{"formula": "SnO2", "sg": "Pbcn, #60", "xc": "r2SCAN", "elastic tensor component C11 [GPa]": 245, "elastic tensor component C12 [GPa]": 160, "elastic tensor component C13 [GPa]": 147, "elastic tensor component C22 [GPa]": 301, "elastic tensor component C23 [GPa]": 127, "elastic tensor component C33 [GPa]": 358}
{"formula": "Sc2Ir3Al", "sg": "Cmmm, #65", "xc": "r2SCAN", "free-carrier plasma energy without interband screening [eV]": 2.16, "minimum unscreened ħω_p over polarizations [eV]": 1.64, "lowest volume plasmon energy E_p [eV]": 15.88, "LSPR quality factor −ε′/ε″ (λ = 633 nm)": 0.14, "solar absorptance of an opaque sample [%]": 43, "visible light transmittance of a 10 nm film [%]": 29}
{"formula": "Ta2FePtSn2", "sg": "I-42d, #122", "case": "recoil-free γ-ray resonance absorption by tin-119", "xc": "r2SCAN", "Sn isomer shift δ (vs. CaSnO3 or SnO2) [mm/s]": 1.36, "quadrupole splitting (QS) at the Sn site [mm/s]": 0.46, "V_zz at the Sn nucleus [×10²¹ V/m²]": -4.86, "η of the EFG at Sn": 0.93}
{"formula": "NiRh2Zn", "sg": "I-4m2", "xc": "r2SCAN", "Ni 3d partial density of states at the Fermi level per eV per Ni atom": 0.95, "Rh 4d partial density of states at the Fermi level per eV per Rh atom": 1.11, "Zn 3d partial density of states at the Fermi level per eV per Zn atom": 0.015}
{"formula": "RbTl2ZnBr5", "sg": "I4/mcm, #140", "xc": "r2SCAN+rVV10", "Rb 4p orbital occupancy per atom": 6.0, "barycentre of the filled part of the Rb 4p band referenced to the valence band edge E_v [eV]": -9.60, "Tl 6s orbital occupancy per atom": 1.9, "barycentre of the filled part of the Tl 6s band referenced to the valence band edge E_v [eV]": -3.46, "Tl 6p orbital occupancy per atom": 0.8, "Zn 3d orbital occupancy per atom": 10}
{"formula": "Ga2SbTe4", "sg": "P4/nnc, #126", "xc": "r2SCAN+rVV10", "valence-band hole effective mass within the ab plane [m0]": 0.41, "m_h* (∥ c) [m0]": 1.8}
{"formula": "KV2SbO8", "sg": "C2/m", "case": "121Sb Mössbauer spectrum", "xc": "r2SCAN", "Sb IS vs. InSb [mm/s]": 8.89, "antimony nuclear quadrupole coupling e²Qq [mm/s]": 0.80, "V_zz at the Sb nucleus [×10²¹ V/m²]": -1.82, "η of the EFG at Sb": 0.70}
{"formula": "Cu3(PF6)F6", "sg": "Im-3m, #229", "xc": "r2SCAN", "compression modulus [GPa]": 88}
{"formula": "La2CuGe3", "sg": "P-6m2, #187", "xc": "r2SCAN", "reflection dip wavelength λ_dip [nm]": 730, "minimum reflectance of the dip [%]": 51}
{"formula": "Ca2HgSb", "sg": "Amm2, #38", "xc": "r2SCAN+rVV10", "CIELAB lightness": 73, "colour parameter a*": -6, "CIELAB b* (+ yellow, − blue)": 4, "chroma C*": 7}
{"formula": "Cs2MgGeO4", "sg": "Pc", "xc": "r2SCAN + spin-orbit coupling", "valence-band spin-splitting energy [meV]": 7, "spin-splitting parameter α of the valence band [eV Å]": 0.07, "magnitude of the conduction-band spin splitting [meV]": 0.00}
{"formula": "Ag5In2Sn", "sg": "I4/mmm, #139", "xc": "r2SCAN", "real relative permittivity (n² − k²) at 633 nm": -21, "optical dielectric constant (imaginary part, 633 nm)": 19}